Calculations on an In-on-P antisite (In_{P}) in cubic InP (F-43m) (ground-state configuration in each charge state) with DD-r2SCAN (remark: the spin is unsure) yield a (0/+) thermodynamic transition level above the valence band edge of 0.73 eV, a pressure coefficient of ε(+1/0) − EV of -10 meV/GPa and a pressure coefficient of EC − ε(+1/0) of 97 meV/GPa. Calculations on one impact of a neutral 5 eV F atom on amorphous SiO2 with 1.4 free OH per nm² (incident along the normal, on a line that passes 0.34 Å from O 0.6 Å below the top and 1.46 Å from Si 1.2 Å below the top, slab at 0 K, depths below the host's highest atom, negative above it) with r2SCAN molecular dynamics (remark: one trajectory, not a mean; a learned potential made the glass) yield an instantaneous depth of the bombarding particle 87.7 fs into the trajectory of -0.12 Å, an instantaneous depth of the bombarding particle 120.3 fs into the trajectory of -0.01 Å, an instantaneous depth of the bombarding particle 160.6 fs into the trajectory of 0.08 Å and an instantaneous depth of the bombarding particle 199.6 fs into the trajectory of -0.29 Å. With RPBE on r2SCAN geometries, we obtain for the recoil ejection of MoF from the surface of pristine Mo(110) after an uptake of 1.2 F atoms nm⁻² (kick along the outward normal to the group MoF as a whole with ligands that it shared with its neighbours, which has 10 Mo-Mo and 2 F-Mo bonds to the surface and whose Mo lies 1.48 Å below the highest atom, 0.84 nm² cell at 0 K) (remark: the same calculation in r2SCAN missed its lab check on differences between elements' cohesive energies) an energy required to fully detach neutral MoF without re-optimisation of either fragment of 7.77 eV. Calculations on the reaction H2S → SH* + H* (dissociative adsorption) on TiN(100) clean surface (cell cross-section 1.16 nm² parallel to the surface) with RPBE//r2SCAN+rVV10 (remark: r2SCAN+rVV10 missed its lab check on barriers; its electronic state is in doubt) yield a surface reaction barrier from the adsorbed reactant, E_act of 0.22 eV, a ΔETS with reactants at infinite separation as reference of 0.19 eV and a barrier for the reverse reaction of 0.33 eV. Calculations on the formation of CuH(CH₃)I from CuI and CH₄ by gas-phase oxidative addition with ωB97M-V//ωB97X-D3(BJ) yield an Eckart tunneling coefficient at the highest-lying TS of the triplet channel at 100 °C of 3.8, an Eckart tunneling coefficient at the highest-lying TS of the triplet channel at 200 °C of 2.1, an Eckart tunneling coefficient at the highest-lying TS of the triplet channel at 300 °C of 1.6 and an Eckart tunneling coefficient at the highest-lying TS of the triplet channel at 400 °C of 1.4. Calculations on the reaction TiF2* → TiF* + F* on Al-terminated γ-TiAl(110) precovered with 17.5 Al per nm² (1.37 nm² of surface per periodic cell) with rev-vdW-DF2 yield a transition-state Ti–F bond length for the bond being broken of 3.14 Å, a magnitude of the imaginary vibrational wavenumber at the saddle point, slab kept rigid of 88 cm^-1, a transition-state net Bader charge of the adsorbate of -0.40 e and an E_ZPE(TS) − E_ZPE(IS) of -0.01 eV. With PBEsol on HSE06 geometries, we obtain for N on O's site next to Y on Ge's site in α-quartz GeO2 (P3121) (charge 0, spin 1, about C1 symmetry, nucleus: N with 1 Ge at 1.87 Å and 1 Y at 2.56 Å, part of the defect and with the most spin) a ¹⁴N isotropic hyperfine coupling constant of 13.1 MHz, a ¹⁴N anisotropic hyperfine constant b (A∥ = a + 2b) of -20.6 MHz, a CQ(¹⁴N) of -3.26 MHz and a local spin population from Voronoi analysis of 1.779 electrons. With r2SCAN molecular dynamics, we obtain for the recoil ejection of F from the surface of pristine Al(110) after an uptake of 8.9 F atoms nm⁻² (single recoil event of 8.492 eV, outermost F knocked outward at 0° to the surface normal, 1 F-Al bond to the substrate, 0.90 nm² supercell at 0 K) an atomic-sphere magnetic moment of the F at t = 6.02 fs of 0.00 μ_B, an atomic-sphere magnetic moment of the F at t = 13.06 fs of 0.00 μ_B, an atomic-sphere magnetic moment of the F at t = 20.13 fs of 0.00 μ_B, an atomic-sphere magnetic moment of the F at t = 30.59 fs of 0.38 μ_B, an atomic-sphere magnetic moment of the F at t = 43.24 fs of 0.47 μ_B and an atomic-sphere magnetic moment of the F at t = 57.59 fs of 0.52 μ_B.